HSE gives CuGa3P2S2 in Pmc21 (carriers: holes) a smallest principal hole effective mass (HSE06) of 0.42 m0, a largest principal hole effective mass (HSE06) of 6.23 m0, an assured DOS mass md* for holes from HSE06 of 1.14 m0, a hole Fermi surface complexity factor (HSE06) of 1.4, an assured hole complexity factor calculated with the HSE06 hybrid functional of 1.4 and a minimum vertical separation between the two highest valence bands near the VBM (HSE06) of 0.12 eV.
HSE gives ordered BeTe₀.₂S₀.₈ in No. 4 (carriers: holes) a smallest principal hole effective mass (HSE06) of 0.62 m0, a largest principal hole effective mass (HSE06) of 1.51 m0, an assured DOS mass md* for holes from HSE06 of 0.83 m0, a hole Fermi surface complexity factor (HSE06) of 0.9, an assured hole complexity factor calculated with the HSE06 hybrid functional of 0.9 and a minimum vertical separation between the two highest valence bands near the VBM (HSE06) of 0.10 eV.
HSE gives ZnAl₂As₂Te in No. 36 (carriers: holes) a smallest principal hole effective mass (HSE06) of 0.30 m0, a largest principal hole effective mass (HSE06) of 1.12 m0, an assured DOS mass md* for holes from HSE06 of 0.46 m0, a hole Fermi surface complexity factor (HSE06) of 0.9, an assured hole complexity factor calculated with the HSE06 hybrid functional of 0.9 and a minimum vertical separation between the two highest valence bands near the VBM (HSE06) of 0.08 eV.
HSE predicts that CaMgSe₂ in No. 166 (carriers: holes) has a smallest principal hole effective mass (HSE06) of 0.41 m0, a largest principal hole effective mass (HSE06) of 1.04 m0, an assured DOS mass md* for holes from HSE06 of 0.66 m0, a hole Fermi surface complexity factor (HSE06) of 0.9, an assured hole complexity factor calculated with the HSE06 hybrid functional of 0.9 and a minimum vertical separation between the two highest valence bands near the VBM (HSE06) of 0.01 eV.
HSE gives MgBe₃Te₄ in No. 31 (carriers: holes) a smallest principal hole effective mass (HSE06) of 0.34 m0, a largest principal hole effective mass (HSE06) of 0.95 m0, an assured DOS mass md* for holes from HSE06 of 0.46 m0, a hole Fermi surface complexity factor (HSE06) of 0.9, an assured hole complexity factor calculated with the HSE06 hybrid functional of 0.9 and a minimum vertical separation between the two highest valence bands near the VBM (HSE06) of 0.08 eV.
HSE gives Mg3In2AlP3Se3 in Pmn21 (carriers: holes) a smallest principal hole effective mass (HSE06) of 0.20 m0, an assured DOS mass md* for holes from HSE06 of 1.28 m0, a hole Fermi surface complexity factor (HSE06) of 5.1, an assured hole complexity factor calculated with the HSE06 hybrid functional of 4.3 and a minimum vertical separation between the two highest valence bands near the VBM (HSE06) of 0.14 eV.
HSE predicts that Ba₃PO₂N₂H in No. 62 (carriers: holes) has a smallest principal hole effective mass (HSE06) of 1.37 m0, a largest principal hole effective mass (HSE06) of 8.51 m0, an assured DOS mass md* for holes from HSE06 of 3.91 m0, a hole Fermi surface complexity factor (HSE06) of 2.1, an assured hole complexity factor calculated with the HSE06 hybrid functional of 2.1 and a minimum vertical separation between the two highest valence bands near the VBM (HSE06) of 0.00 eV.
HSE predicts that Sr₂Al₄PoTe₇ in No. 5 (carriers: holes) has a smallest principal hole effective mass (HSE06) of 0.26 m0, a largest principal hole effective mass (HSE06) of 1.26 m0, an assured DOS mass md* for holes from HSE06 of 0.67 m0, a hole Fermi surface complexity factor (HSE06) of 1.4, an assured hole complexity factor calculated with the HSE06 hybrid functional of 1.4 and a minimum vertical separation between the two highest valence bands near the VBM (HSE06) of 0.10 eV.